DFT results

According to RPBE, a single Mn atom adsorbed on Ti(0001) (unreacted with the surface) (remark: the same calculation in r2SCAN+rVV10 missed its lab check; the slab's magnetism may be an artefact) has a binding energy relative to the free atom (positive = bound) of 2.79 eV.
At the r²SCAN+rVV10 level, one Pd adatom on O/TiN(111) (θ_O = 1 ML, O on the sites of the next N layer) (unreacted with the surface) (remark: this method missed its lab check; an idealized termination) shows a binding energy relative to the free atom (positive = bound) of 1.83 eV.
At the rev-vdW-DF2 level, a single Pd adatom on hydroxylated monoclinic HfO2(-111), with 2.3 terminal OH and 2.3 bridging OH per nm² (unreacted with the surface) (remark: the same calculation in r2SCAN+rVV10 missed its lab check) shows a binding energy relative to the free atom (positive = bound) of 2.37 eV.
At the rev-vdW-DF2 level, Co_1 on bare monoclinic ZrO2(-111) (unreacted with the surface) (remark: the same calculation in r2SCAN+rVV10 missed its lab check; rests on an intact structure that is metastable against reacting with the surface) shows a binding energy relative to the free atom (positive = bound) of 1.79 eV.
According to r²SCAN+rVV10, a single Pt adatom on bare rutile TiO2(110) (unreacted with the surface) (remark: this method missed its lab check; depends on the slab's thickness) has a binding energy relative to the free atom (positive = bound) of 2.57 eV.
At the r²SCAN+rVV10 level, a single Fe atom adsorbed on Pt(111) (unreacted with the surface) (remark: this method missed its lab check; includes a change of the slab's own moment; the program warned about an electronic state) shows a binding energy relative to the free atom (positive = bound) of 4.68 eV.
At the HSE06+D3(BJ)//r²SCAN+rVV10 level, a single Bi atom adsorbed on the pristine β-Si3N4(0001) surface (unreacted with the surface) (remark: the same calculation in r2SCAN+rVV10 missed its lab check; the surface is metastable, as it has a lower form) shows a binding energy relative to the free atom (positive = bound) of 3.04 eV.
At the r²SCAN+rVV10 level, a single Bi adatom on Al(111) (unreacted with the surface) (remark: this method missed its lab check) shows a binding energy relative to the free atom (positive = bound) of 2.85 eV.
At the PBEsol level, a single Sn adatom on a free monolayer of MoS2, with one top S in 16 missing (unreacted with the surface) (remark: the same calculation in r2SCAN+rVV10 missed its lab check; the program warned about an electronic state) shows a binding energy relative to the free atom (positive = bound) of 3.60 eV.
At the rev-vdW-DF2 level, a single Zn adatom on α-cristobalite SiO2(101) with 2.4 OSiMe3 and 2.4 OH per nm² (unreacted with the surface) (remark: the same calculation in r2SCAN+rVV10 missed its lab check; an atom lies within the surface) shows a binding energy relative to the free atom (positive = bound) of 0.17 eV.
According to HSE06+D3(BJ)//r²SCAN+rVV10, a lone Ru adatom on H/Si(111) with every first-layer Si atom bearing one H (including any reaction with the surface) (remark: the same calculation in r2SCAN+rVV10 missed its lab check; an atom lies within the surface; it reacts with the surface, and a lower structure may well be missing) has a binding energy relative to the free atom (positive = bound) of 4.54 eV.
At the RPBE level, a single In adatom on Ag(111) (unreacted with the surface) (remark: the same calculation in r2SCAN+rVV10 missed its lab check) shows a binding energy relative to the free atom (positive = bound) of 1.71 eV.
According to PBEsol, one In adatom on unpassivated Ge(100) with buckled Ge–Ge dimers in a p(2×2) arrangement (unreacted with the surface) (remark: the same calculation in r2SCAN+rVV10 missed its lab check) has a binding energy relative to the free atom (positive = bound) of 2.58 eV.
According to r²SCAN+rVV10, a lone Re adatom on the bare (001) facet of tetragonal W2N (isotypic with β-Mo2N) (including any reaction with the surface) (remark: this method missed its lab check; it reacts with the surface, and a lower structure may well be missing; the slab's magnetism may be an artefact; the surface is metastable, as it has a lower form) has a binding energy relative to the free atom (positive = bound) of 7.38 eV.
At the PBEsol level, Nb on 1L 1T-SnS2 (one adsorbed atom) (including any reaction with the surface) (remark: the same calculation in r2SCAN+rVV10 missed its lab check; it reacts with the surface, and a lower structure may well be missing; the program warned about an electronic state) shows a binding energy relative to the free atom (positive = bound) of 6.86 eV.
At the rev-vdW-DF2 level, a single Mn adatom on bare InP(110) (unreacted with the surface) (remark: the same calculation in r2SCAN+rVV10 missed its lab check; the intact adatom is only metastable) shows a binding energy relative to the free atom (positive = bound) of 2.37 eV.